First-principles data

When SnZn2Cd2GeO8 (Pmm2) is calculated with PBE+D3(BJ) (remark: doubtful), the hole effective mass mh* harmonically averaged over directions is 3.140 m_0. We ran DFT-PBE on GaCs4B3Se12 (P1) and found that its hole effective mass mh* harmonically averaged over directions is 1.609 m_0 and its energy of mixing ΔE_mix (reference states: CsBSe3 and CsGaSe3, both in space group P21/c) is 5.605 meV per atom.